Simulation summary

hexagonal Mg₆AlSn (P6̄m2), (112̄0) biaxial strain, ε = +0.75%
functional: SevenNet-l3i5 (machine-learned potential)
strain energy per atom: 0.291 meV per atom
mean in-plane stress σ∥ (positive = tensile): 0.283 GPa

zinc-blende CdS (F-43m), +2% uniaxial strain along [001]
functional: DFT (PBEsol)
strain energy per atom: 0.777 meV per atom
uniaxial stress σ (positive in tension): 0.588 GPa

orthorhombic ordered BaZr₀.₅Ti₀.₅O₃ (Pmm2), under uniaxial strain of +1.6% in the [100] direction
functional: PET-OMat-S (machine-learned potential)
strain energy per atom: 2.373 meV per atom
uniaxial stress σ (positive in tension): 3.302 GPa

Ag3AsSe3 (R3c), -3% biaxial strain in the (0001) plane
functional: PET-MAD-S 1.6 (machine-learned potential)
strain energy per atom: 3.472 meV per atom
mean in-plane stress σ∥ (positive = tensile): -0.655 GPa

tetragonal ordered Sc₀.₆Al₀.₄N (I4/mmm), +2.25% shear, axes [110] and [001]
functional: CHGNet 0.3.0 (machine-learned potential)
strain energy per atom: 0.655 meV per atom
shearing stress: 1.964 GPa

orthorhombic ordered TlGaSe₀.₅Te₁.₅ (Fmm2), under uniaxial strain of +1.5% in the [100] direction
functional: MACE-MPA-0 (machine-learned potential)
strain energy per atom: 1.324 meV per atom
uniaxial stress σ (positive in tension): 0.913 GPa

hexagonal diamond Si (P63/mmc), +2.4% uniaxial strain along [1-100], other dimensions held
functional: modified Tersoff (force field)
strain energy per atom: 6.955 meV per atom
uniaxial stress σ (positive in tension): 4.551 GPa

monoclinic ordered CuInS₁.₅Se₀.₅ (C2), under uniaxial strain of +0.5% in the [010] direction
functional: DFT (PBEsol)
strain energy per atom: 0.073 meV per atom
uniaxial stress σ (positive in tension): 0.212 GPa

SiC (I-4m2), +2% biaxial strain in the (001) plane
functional: PET-OMAD-S (machine-learned potential)
strain energy per atom: 5.112 meV per atom
mean in-plane stress σ∥ (positive = tensile): 3.715 GPa

tetragonal MnCoNi₆ (P4/mmm), under uniaxial strain of -1.5% in the [001] direction
functional: PET-OMat-S (machine-learned potential)
strain energy per atom: 1.101 meV per atom
uniaxial stress σ (positive in tension): -2.064 GPa

trigonal Te (P3121), +1% biaxial strain in the (0001) plane
functional: PBE+D3(BJ)
strain energy per atom: 0.854 meV per atom
mean in-plane stress σ∥ (positive = tensile): 0.423 GPa

monoclinic MgCd₂CoO₄ (Cm), -4.5% uniaxial deformation along [001], cell otherwise fixed
functional: DFT (PBEsol)
remark: doubtful
strain energy per atom: 14.24 meV per atom

tetragonal ordered Cd₀.₂₅Mg₀.₂₅Zn₀.₅Se (P4̄2m), (110) biaxial strain, ε = +0.8%
functional: PET-OMat-S (machine-learned potential)
strain energy per atom: 0.983 meV per atom
mean in-plane stress σ∥ (positive = tensile): 0.744 GPa

ZrSnTe₄, ultrathin sheet, +0.8% in-plane biaxial strain
functional: PET-OMat-S (machine-learned potential)
strain energy per atom: 0.872 meV per atom
average in-plane stress (tensile positive): 0.352 N/m

tetragonal NbAs (I4₁md), (001) biaxial strain, ε = +2.4%
functional: DFT (r2SCAN)
strain energy per atom: 18.38 meV per atom
mean in-plane stress σ∥ (positive = tensile): 7.056 GPa

orthorhombic ordered Ba₀.₅Sr₀.₅TiO₃ (Amm2), under uniaxial strain of +1% in the [100] direction
functional: rigid-ion Morse (force field)
remark: doubtful
strain energy per atom: 0.595 meV per atom
uniaxial stress σ (positive in tension): 1.460 GPa

TiPtSTe₃, ultrathin sheet, +1.5% in-plane biaxial strain
functional: DFT (PBEsol)
strain energy per atom: 3.115 meV per atom
average in-plane stress (tensile positive): 0.938 N/m

monoclinic Hg₃Bi₂S₂Cl₈ (C2/m), (001) biaxial strain, ε = -1%
functional: r²SCAN+D3(BJ)
strain energy per atom: 1.025 meV per atom
mean in-plane stress σ∥ (positive = tensile): -0.538 GPa

ZrSnS2Se2, sheet, +2.4% biaxial strain in its plane
functional: SevenNet-l3i5 (machine-learned potential)
strain energy per atom: 9.027 meV per atom
average in-plane stress (tensile positive): 1.384 N/m

orthorhombic Mg₂ZnO₃ (Immm), (010) biaxial strain, ε = -2%
functional: DFT (PBE)
strain energy per atom: 7.415 meV per atom
mean in-plane stress σ∥ (positive = tensile): -6.132 GPa

CsCl-type NdCd, (110) biaxial strain, ε∥ = +2%, ε⊥ = 0
functional: SevenNet-l3i5 (machine-learned potential)
strain energy per atom: 7.901 meV per atom
mean in-plane stress σ∥ (positive = tensile): 2.088 GPa

trigonal PtS₂ (P3̄m1), under uniaxial strain of +3% in the [11̄00] direction
functional: optB88-vdW
strain energy per atom: 8.283 meV per atom
uniaxial stress σ (positive in tension): 4.821 GPa

A15 V3Pt (Pm-3n), +3% uniaxial strain along [001], other dimensions held
functional: MEAM (force field)
strain energy per atom: 11.68 meV per atom
uniaxial stress σ (positive in tension): 8.490 GPa

ordered Hf₀.₅Zr₀.₅Se₂, ultrathin sheet, uniaxial Δa/a0 = +2%, with a the shortest lattice vector
functional: DFT (LDA)
strain energy per atom: 3.198 meV per atom
σ2D (uniaxial, tensile positive): 1.361 N/m

orthorhombic Zr₃GeO₈ (Immm), under uniaxial strain of -1% in the [010] direction
functional: DFT (PBE)
strain energy per atom: 1.525 meV per atom
uniaxial stress σ (positive in tension): -3.671 GPa

V (Im-3m), +1% biaxial strain in the (110) plane
functional: EAM (force field)
strain energy per atom: 1.717 meV per atom
mean in-plane stress σ∥ (positive = tensile): 1.958 GPa

HfTi3O8 (C2/m), +3% biaxial strain in the (100) plane
functional: GFN1-xTB (tight binding)
strain energy per atom: 12.99 meV per atom
mean in-plane stress σ∥ (positive = tensile): 7.075 GPa

hexagonal-diamond Ge (P6₃/mmc), (101̄0) biaxial strain, ε = -0.8%
functional: DFT (PBEsol)
strain energy per atom: 1.369 meV per atom
mean in-plane stress σ∥ (positive = tensile): -1.194 GPa

LuScTa2O8 (Cm), -2% uniaxial strain along [100]
functional: DFT (PBE)
strain energy per atom: 3.378 meV per atom
uniaxial stress σ (positive in tension): -3.546 GPa

InGaS2 (P-3m1), +1.5% biaxial strain in the (0001) plane
functional: PBE+D3(BJ)
strain energy per atom: 3.242 meV per atom
mean in-plane stress σ∥ (positive = tensile): 1.511 GPa

tetragonal W₂NiCuAl₄ (P4/mmm), (001) biaxial strain, ε = -0.8%
functional: PET-OMat-S (machine-learned potential)
strain energy per atom: 2.182 meV per atom
mean in-plane stress σ∥ (positive = tensile): -2.656 GPa

rhombohedral Mg₂TiSiO₆ (R3), under uniaxial strain of -3% in the [11̄00] direction
functional: PET-MAD-S 1.6 (machine-learned potential)
strain energy per atom: 8.795 meV per atom
uniaxial stress σ (positive in tension): -9.999 GPa